Simulation summary

[GGA-PBEsol] Al4 Cu1 Mo3 (space group P4/mmm): softest optical mode frequency at q = 0 (negative if unstable) = 94.61 cm-1
[HSE] LuTeCl (space group P4/nmm): softest optical mode frequency at q = 0 (negative if unstable) = 57.50 cm-1
[GGA-PBEsol] Ag1 Ga1 Mn2 Te4 (space group I-42m) (remark: not the ground state): softest optical mode frequency at q = 0 (negative if unstable) = 35.89 cm-1
[GGA-PBEsol] As1 H1 Sr1 (space group R3m): softest optical mode frequency at q = 0 (negative if unstable) = 121.4 cm-1, one-third of the trace of the high-frequency dielectric tensor = 8.095, n_avg (long-wavelength limit, mean over directions) = 2.845